Simulation summary

## non-crystalline InGaZnO4, O atom (neighbours Ga at 1.91 Å (which has 4 O), Zn at 1.93 Å (4 O), Zn at 2.13 Å (4 O), In at 2.18 Å (3 O); 2.52 Å from the defect) at an O vacancy (charge 0; the missing O was bonded to 3 In and 1 Zn; nearest metals In at 1.3 Å, In at 2.1 Å, Zn at 2.2 Å, In at 2.9 Å and Ga at 3.0 Å), broadened by 1 eV, energy scale aligned to the experimental peak of ZnO
r2SCAN with half a core hole results
remark: such values missed their lab check; a learned potential made the glass
oxygen K-edge XAS onset (0.25 Mb cross-section threshold): 531.70 eV
O K-edge XAS centroid (528–548 eV): 538.70 eV
photon energy hν of the single maximum in the O K-edge photoabsorption cross-section: 537.8 eV

## the reaction CH3CH(C)NCHC* → CH3C(C)NCHC* + H* on Ni(111)
harmonic transition-state theory on RPBE//rev-vdW-DF2 results
log10 of the forward rate constant in s⁻¹ at 200 °C: 7.1
log10 of the forward rate constant in s⁻¹ at 300 °C: 8.2
log10 of the forward rate constant in s⁻¹ at 400 °C: 8.9
log10(k_rev/s⁻¹) at 300 °C, per site at unit coverages: 2.4

## Mo(110) (clean surface), ordered monolayer of the alcohol C12H26O (R-OH → RO* + ½ H2, R = dodecyl), packing density 4.09 molecules/nm², 2 per supercell
rev-vdW-DF2 results
remark: this kind of calculation missed its lab check; such tilts were far too large
tail tilt ⟨θ⟩ from the surface normal: 44 deg

## the gas-phase dissociation SiH3(NCO) → SiH3 + NCO
PBE0-D3(BJ)//ωB97X-D3(BJ) results
remark: not checked against measurements
D_0: 4.85 eV